DFT results

According to r²SCAN and r²SCAN+rVV10, Cs2 O2 [Immm] has a highest polar LO phonon frequency of 287 cm^-1.
According to r²SCAN and r²SCAN+rVV10, Al1 Ba2 Bi1 Te5 [Cmc2_1] has a highest polar LO phonon frequency of 342 cm^-1.
According to r²SCAN, Be1 Mg1 P4 Si2 [I-4] has a highest polar LO phonon frequency of 543 cm^-1.
According to r²SCAN, Cs2 H4 Mg1 [I4/mmm] has a highest polar LO phonon frequency of 1101 cm^-1.
At the r²SCAN and r²SCAN+rVV10 level, Ag1 O7 Sb1 Se2 [Cmcm] (remark: has imaginary modes) shows a highest polar LO phonon frequency of 879 cm^-1.
At the r²SCAN level, Pb1 S2 [I4/mcm] shows a highest polar LO phonon frequency of 194 cm^-1.
At the r²SCAN+U and HSE06 level, CoFeF6 [P-1] shows a highest polar LO phonon frequency of 678 cm^-1.
According to r²SCAN, O12 Rh2 S3 [R-3] has a highest polar LO phonon frequency of 1248 cm^-1.
At the r²SCAN level, ZnNi(CN)4 [P42/mcm] shows a highest polar LO phonon frequency of 2247 cm^-1.
At the r²SCAN+U and HSE06 level, hexagonal FeInO3 shows a highest polar LO phonon frequency of 661 cm^-1.
At the r²SCAN level, CaTm2S4 [Pnma] shows a highest polar LO phonon frequency of 343 cm^-1.
At the r²SCAN level, SrCu2S2 [Pnma] shows a highest polar LO phonon frequency of 289 cm^-1.